Calculated properties

1. the gas-phase abstraction Pt(MeCp)(CH3)3 + Br → Pt(MeCp)(CH2)(CH3)2 + HBr: PW6B95-D3(BJ)//ωB97X-D3(BJ) (remark: the same calculation in ωB97M-V missed its lab check on transition metals' reaction enthalpies) reaction enthalpy at 298 K 51.7 kJ/mol